First-principles data

K2CuNbS4 (Fddd) by r2SCAN-L -> calculated minimum direct band gap 2.25 eV